Computed values

HSE06 predicts that hexagonal lanthanum manganese oxide (LaMnO3) [No. 194] has a calculated E_g^dir of 0.97 eV.
HSE06 predicts that triclinic C23H13Cl2NO [No. 2] has a calculated E_g^dir of 2.25 eV and a calculated band gap with SOC of 2.25 eV.
HSE06 gives RaMg2Sb2 [P-3m1] a calculated E_g^dir of 1.91 eV, a calculated band gap with SOC of 1.19 eV and a calculated minimum direct band gap with spin-orbit coupling of 1.68 eV.
HSE06 gives orthorhombic Cd2ZnS3 [No. 44] a calculated E_g^dir of 2.37 eV and a calculated band gap with SOC of 2.36 eV.
HSE06 predicts that orthorhombic FeInF5 [No. 71] has a calculated E_g^dir of 3.12 eV.
HSE06 predicts that triclinic AgMoF6 [No. 2] has a calculated E_g^dir of 1.98 eV.
HSE06 gives triclinic C12H14N4O3 [No. 2] a calculated E_g^dir of 4.88 eV and a calculated band gap with SOC of 4.85 eV.
HSE06 predicts that Gd2Ti2O7 [Fd-3m] has a calculated E_g^dir of 4.50 eV. As measured, it has a band gap of 3.5 eV (cubic pyrochlore).